Computed values

| compound | space group | case | functional | remark | result |
|---|---|---|---|---|---|
| BiRuLa2O6 (bismuth ruthenium lanthanum oxide) | R3, No. 146 | - | vdW-DF-C09 | doubtful: it relaxed to a cell whose proportions differ from the given one's by over 8% | calculated energy band gap 0.0 eV |
| HfTa2Nb2C5 | Imm2 | +3% biaxial strain in the (001) plane, other dimensions held | PET-OMAD-S (machine-learned potential) | - | strain energy 38.28 meV per atom; average of the two in-plane principal stresses (tension taken as positive) 17.23 GPa |
| Cs4Rb2Mn2O7 (cesium rubidium manganese oxide) | P2_1/c, No. 14 | - | r²SCAN | - | magnetic moment per atom 0.4 μB/atom |
| Ge4S2SeTe | Pm | +2% biaxial strain in the (001) plane | rev-vdW-DF2 | doubtful | average electron effective mass 0.25 mₑ |